DFT (r2SCAN) predicts that Cu<sub>3</sub>Mg<sub>2</sub>O<sub>6</sub> in C2/m, No. 12 has a formation energy of -1.47 eV/atom. DFT (r2SCAN) gives Ga<sub>2</sub>LaRu<sub>3</sub> in P6/mmm, No. 191 (spin polarisation off) a formation energy of -0.34 eV/atom.